{"compound": "β-Si3N4(0001) with 6.0 NH2 and 6.0 NH per nm²", "system": "band of the Si-N stretch of NH2 bonded to Si (the higher in wavenumber of 2 such; 2 modes per cell) at the reacting site after the step N-H* + Hf(NEtMe)4 → N-Hf(NEtMe)3* + HNEtMe, 1.5 nm² cell", "method": "rev-vdW-DF2", "remark": "such values missed their lab check in r2SCAN+rVV10; the product may have lower forms", "intensity-weighted harmonic frequency ΣI_iω_i/ΣI_i [1/cm]": 835}
{"compound": "C diffusion along the coincidence interface of Ru(0001) with two sheets of graphene", "system": "13:16 coincidence cell, 13.9° rotation, graphene strained -1% and -1%", "method": "RPBE+D4", "remark": "the same calculation in r2SCAN missed its lab check; an idealized interface; its electronic state is unsure; its dispersion energy is unsure", "sum of migration energy along [2-1-10] and any defect formation energy [eV]": 1.05, "sum of migration energy along [01-10] and any defect formation energy [eV]": 1.05, "activation energy in the easiest direction minus the bulk value [eV]": -0.45, "Qgb − Qv + E_seg (minimum over directions, E_seg < 0 for segregation) [eV]": -0.86}
{"compound": "hydroxyl-terminated wurtzite ZnO(0001) with bridging OH at a surface density of 5.6 nm⁻²", "system": "C atom (bonded to 2 H, C and S) of intact adsorbed EtSH, adsorbed at an areal density of 0.92/nm²", "method": "PBEsol ΔSCF on r2SCAN+rVV10 geometries", "remark": "its lab check passed, but had no case like this; the slab has an unscreened polarization field; the slab's own field lowers the top's lines by roughly 0.2 eV against the substrate's; at best metastable, as a reacted form is lower; a bond of the surface opens", "EB(C 1s) (adsorbate-free surface E_vac = 0, calibrated to one experimental line) [eV]": 289.36}
{"compound": "rhombohedral IGZO (ZnInGaO4)", "space_group": "#160", "system": "strontium-for-gallium substitution, ordered host, defect in charge state -1", "method": "HSE06 hybrid DFT", "remark": "its small supercell probably lowers the symmetry", "separation between the strontium atom and each of its 3 nearest oxygen atoms [Å]": 2.24, "stretching force constant between strontium and each of its 3 nearest oxygen atoms [eV/Å²]": 8.7, "4th shortest Sr–O interatomic distance [Å]": 2.29, "spring constant along the line from strontium to the 4th closest oxygen atom [eV/Å²]": 6.5, "5th shortest Sr–O interatomic distance [Å]": 2.35, "spring constant along the line from strontium to the 5th closest oxygen atom [eV/Å²]": 5.0}
{"compound": "H2O_ad on the rhodium (111) facet already bearing Cp ligands at a surface density of 1.9 nm⁻²", "system": "supercell area of 1.57 nm²", "method": "r2SCAN+rVV10//rev-vdW-DF2", "remark": "the same calculation in rev-vdW-DF2 missed its lab check on clean surfaces; the slab's lower magnetic state isn't used", "E_ads (negative if bound) [eV]": -0.48}
{"compound": "a single Ga adatom on Pd(100)", "method": "transition-state theory on PBEsol", "remark": "the same calculation in r2SCAN+rVV10 missed its lab check on barriers; the prefactor is assumed, and may be tenfold off", "adatom-surface atom exchange rate per path at 25 °C [s⁻¹]": 0.17, "adatom-surface atom exchange rate per path at 100 °C [s⁻¹]": 90, "adatom-surface atom exchange rate per path at 250 °C [s⁻¹]": 110000, "adatom-surface atom exchange rate per path at 400 °C [s⁻¹]": 5.9e+06}
{"compound": "wurtzite gallium mononitride", "space_group": "#186", "system": "tin-for-gallium substitution, in the q = +1 charge state", "method": "r2SCAN + T-matrix", "remark": "not checked against measurements; the defect's scattering is probably a little low; a charged defect's resonance can depend on the cell's size", "lowest phonon resonance frequency (sharp or broad resonance) in the scattering phase shifts [THz]": 4.1}
{"compound": "isolated slab with 6 metal-atom layers built from bulk P42/nmc HfO2 in the (110) orientation", "system": "2 adsorbed NH3 per face per 26 Å² surface unit cell, indices based on a 3.6 × 3.6 × 5.2 Å unit cell", "method": "r2SCAN+rVV10", "remark": "not checked against measurements; it may have no barrier to the lower form; only metastable", "surface excess stress parallel to the cell edge of length 5.04 Å (positive values indicate tension) [N/m]": -1.76, "surface stress f⊥ (perpendicular to the 5.04 Å cell edge, positive for tension) [N/m]": -2.02, "shear surface stress along the 5.04 Å cell edge (absolute value) [N/m]": 0.01}
{"compound": "W(110) with no preadsorbed species", "system": "band of the antisymmetric Ru-C stretch of CH2 bonded to C and Ru (mixed with the skeletal bend at C bonded to three C and Ru; torsion of CH3 bonded to C; 2 modes per cell) at the reacting site after the step Ru(dmbd)(CO)3 → Ru(dmbd)(CO)2* + CO* (dmbd = 2,3-dimethylbutadiene), 1.1 nm² surface cell", "method": "rev-vdW-DF2", "remark": "such values missed their lab check in r2SCAN+rVV10; the product may have lower forms", "intensity-weighted harmonic frequency ΣI_iω_i/ΣI_i [1/cm]": 321}
{"compound": "amorphous In-Zn oxide (In:Zn = 2:1)", "system": "96 O atoms, defect-free, quenched sample 4", "method": "r2SCAN meta-GGA", "remark": "not checked against measurements; a learned potential made the glass", "average initial-state chemical shift in O 1s binding energy for the 13 atoms coordinated to 2 In and 1 Zn, with respect to the mean over all oxygen atoms [eV]": -0.21, "average initial-state chemical shift in O 1s binding energy for the 16 atoms coordinated to 2 In and 2 Zn, with respect to the mean over all oxygen atoms [eV]": -0.01, "average initial-state chemical shift in O 1s binding energy for the 10 sites that are 3-fold coordinated by indium, referenced to the mean over all oxygen sites [eV]": -0.19, "average initial-state chemical shift in O 1s binding energy for the 22 atoms coordinated to 3 In and 1 Zn, with respect to the mean over all oxygen atoms [eV]": 0.09, "average initial-state chemical shift in O 1s binding energy for the 21 sites that are 4-fold coordinated by indium, referenced to the mean over all oxygen sites [eV]": 0.18, "average initial-state chemical shift in O 1s binding energy for the 8 atoms coordinated to 1 In and 3 Zn, with respect to the mean over all oxygen atoms [eV]": -0.06}
{"compound": "amorphous In-Zn mixed oxide with a molar In-to-Zn ratio of 1:2", "system": "In atom (bonded to 6 O at 2.14 to 2.24 Å), quenched sample no. 5, free of defects", "method": "LAK on r2SCAN geometries", "remark": "such values missed their lab check, which had only other elements; a learned potential made the glass", "¹¹⁵In quadrupole coupling C_Q (eQV_zz/h) [MHz]": -137}
{"compound": "stepped Pt(100) surface with a single Ti adatom at a close-packed step", "method": "r2SCAN+rVV10", "remark": "the adatom is metastable, as it's lower once it enters or rearranges the surface; the program warned about an electronic state", "E_step − E_terrace (adatom at the lower step edge) [eV]": -0.346}
{"compound": "monoclinic zirconium(IV) oxide", "space_group": "#14", "system": "osmium-for-zirconium substitution, charge +3, spin 1/2, about C1 symmetry, nucleus: O with 1 Os at 1.94 Å and 3 Zr at 2.25 to 2.41 Å, 1.94 Å from the atom with the most spin", "method": "DD-PBE0 on HSE06 geometries", "isotropic hyperfine interaction with the oxygen-17 nucleus [MHz]": -3.18, "¹⁷O anisotropic HFCC A_aniso (A∥ = A_iso + 2A_aniso) [MHz]": -10.2, "¹⁷O quadrupole coupling constant [MHz]": -6.27, "net unpaired spin inside the atomic Voronoi polyhedron [electrons]": 0.050}
{"compound": "amorphous In-Ga oxide (In:Ga = 3:1)", "system": "In atom (bonded to 6 O; 3.90 Å from the defect) at interstitial H (charge +1; as a hydroxyl; nearest metals In at 2.7 Å, In at 2.7 Å, In at 2.8 Å, Ga at 3.1 Å and In at 3.5 Å)", "method": "LAK on r2SCAN geometries", "remark": "such values missed their lab check, which had only other elements; a learned potential made the glass", "¹¹⁵In quadrupole coupling C_Q (eQV_zz/h) [MHz]": -211}
{"compound": "the reaction H2O* + O* → 2 OH* on Al/Cu-terminated θ-CuAl2(101)", "method": "optB88-vdW//rev-vdW-DF2", "remark": "the same calculation in rev-vdW-DF2 missed its lab check", "activation energy relative to the separately adsorbed reactants [eV]": 0.15}
{"compound": "hydroxylated (101) face of α-cristobalite SiO2 with 4.9 OH nm⁻² present as single silanols", "system": "band of the torsion of OH bonded to Si (one mode per cell) at the reacting site before the step O-Hf(C5H5)2Cl* + H2O → O-Hf(C5H5)2(OH)* + HCl (earlier: HfCp2Cl2 binds at O-H and loses Cl as HCl), 1.6 nm² surface cell", "method": "r2SCAN+rVV10", "remark": "not checked against measurements; less sure, as it couples to atoms that were held", "IR intensity per cell from the dynamic dipole normal to the surface [km/mol]": 0.7}